DFT results

According to PBEsol on HSE06 geometries, the Mg_Al–Zr_Al complex in sapphire (aluminum oxide) (charge +1, spin 1/2, about C1 symmetry) has a total spin-up minus spin-down population of the Al atoms of -0.01 electrons, a total spin-up minus spin-down population of the Mg atoms of 0.00 electrons, a total spin-up minus spin-down population of the O atoms of 1.00 electrons and a total spin-up minus spin-down population of the Zr atoms of 0.00 electrons.